DFT results

LDA (VWN) predicts that an atomically thin sheet of Tl₂O (thallous oxide) (R-3m) (2L) has a calculated band gap of 0.82 eV.
SG4 predicts that a silver substitutional on copper in CuZrGe₂ (P4/nmm) (1 of 8 replaced) has an electronic density of states near the Fermi level (within about 0.4 eV) of 0.387 states/eV per atom.
PET-OMat-S (machine-learned potential) gives SrLaPt2As2 (P-3m1) a frequency of the lowest Γ-point optical mode (negative values denote imaginary frequencies) of 52.60 cm^-1.
r2SCAN meta-GGA predicts that CoMg₃Ca₄S₈ (Fmm2) (remark: doubtful) has a conduction-band effective mass of 6.54 m0.
HSE12s predicts that SnCuAg (110) (F-43m) (thickness t = 6.4 Å) has a calculated band gap of 0.00 eV.
HISS gives honeycomb layered Na₃SbCo₂O₆ (010) (thickness t = 4.5 Å) (remark: doubtful: the result may owe much to the strain of another method's geometry) a calculated band gap of 4.02 eV.
MS-PBEl predicts that a neutral O interstitial in Hf3TaSe8 (P-3m1) (36-atom cell, from the pure elements) (remark: doubtful: it includes the strain energy of another functional's geometry) has a formation energy E_f of -1.46 eV.
DFT-LDA predicts that a neutral tellurium-on-bismuth antisite (8-fold site) in BiTeO₄ (Cc) (24 atoms per supercell, pure elements as reference) (remark: doubtful: it includes the strain energy of another functional's geometry) has a formation energy E_f of 2.30 eV.
r²SCAN+SOC gives W substituting for Mo (next to 3 Mo, 1 Ti and 12 V) in TiV8Mo3 (P3m1) (1 in 9) a substitution energy of -0.10 eV.
r²SCAN+rVV10 gives a titanium substitutional on vanadium (site 1 of 2) in MoV₅Si₂ (P-4m2) (1 of 20 replaced) a substitution energy of 0.30 eV.
PET-OMAD-S (machine-learned potential) predicts that the neutral aluminum vacancy (next to 8 Al and 4 V) in Al₆VNb (P4/mmm) (32 atoms per supercell, pure elements as reference) has a formation energy E_f of 2.00 eV.
DFT (PBEsol) gives GdCuGe (P63/mmc) (remark: without LO-TO splitting) a highest-frequency Γ mode without LO–TO splitting of 240 cm^-1.